Task: estimate the r²SCAN+rVV10 with HSE06 band edges result for Ag3Sn(100) on InP(110) (remark: this method failed a lab check: a barrier's change between two metals on one substrate).
Answer: Schottky barrier Φ_n 0.43 eV and Schottky barrier Φ_p 0.95 eV

Task: estimate the r²SCAN+rVV10 with HSE06 band edges result for Sn(100)/SrHfO3(001).
Answer: Schottky barrier Φ_n 1.86 eV

Task: estimate the r²SCAN+rVV10 with HSE06 band edges result for Nb2C(201) on HfS2(0001) (remark: this method failed a lab check: a barrier's change between two metals on one substrate).
Answer: Schottky barrier Φ_n 0.22 eV and Schottky barrier Φ_p 1.62 eV

Q: What does r²SCAN with HSE06 band edges give for a ScNiGa2 contact on 6H-SiC(000-1) (remark: this method failed its lab check)?
A: The Schottky barrier Φ_n is 1.99 eV and the Schottky barrier Φ_p is 0.92 eV.